Calculations on Cu1 Ge1 In1 S4 in I4̄, #82 with r2SCAN yield a lowest zone-centre optic mode frequency (negative when imaginary) of 84.13 cm-1, an average high-frequency dielectric constant of 6.673 and a directionally averaged long-wavelength refractive index of 2.583.

Calculations on Ag2 Ge1 Hg1 S2 Te2 in Fmm2, #42 with PET-OMat-S (machine-learned potential) (remark: without LO-TO splitting) yield a highest Γ-point phonon frequency of 317 cm-1.

With HSE06, we obtain for Sc3S2 in R-3m an atomic volume of 19 A^3/atom.

Calculations on Cu1 Ti2 in P2₁/m, #11 with r2SCAN yield a ⟨d⟩ from the Ti site to its 14 NNs of 2.932 Å.

Calculations on As1 Bi2 Sb1 Sr4 Zn2 in Cm, #8 with PBEsol yield a formation energy of -0.8 eV/atom.

Calculations on CuV₂O₆ (copper(II) metavanadate) in P1̄, #2 (-1% uniaxial strain along [001]) with SCAN+rVV10 yield a magnetic moment per atom of 0.1 Bohr magnetons per atom.

Calculations on InSH in P-6m2 (on the lattice of LaSH) with LDA yield a DOS near E_F (about ±0.2 eV) of 0.497 states/eV per atom and a mean magnitude of the group velocity on the Fermi surface of 4.756 10⁵ m/s.

Calculations on Pt3In4 in Cmmm with r2SCAN yield an electron-phonon coupling constant λ of 0.339 and a mean free path of electrons at room temperature of 12.70 nm.

With MACE-MPA-0 (machine-learned potential), we obtain for Fe1 Ir1 Mn1 Sn1 in Pmmm, #47 a bulk modulus K of 159 GPa.

Calculations on double perovskite Sr2AlTaO6 in Fm-3m (+2.4% uniaxial strain along [001], other dimensions held) with BEEF-vdW yield a lowest zone-centre optic mode frequency (negative when imaginary) of -31.89 cm-1.

With r2SCAN, we obtain for Al1 N2 Sc1 in P3̄m1, #164 a modulus of rigidity (Hill average) of 171.6 GPa, a VRH-averaged elastic modulus E of 414.6 GPa, an elastic stiffness c11 of 479.1 GPa, an elastic stiffness c12 of 134.7 GPa and an elastic stiffness c13 of 86.19 GPa.

With r2SCAN, we obtain for VNbCN in I41md a formation energy of -0.9 eV/atom.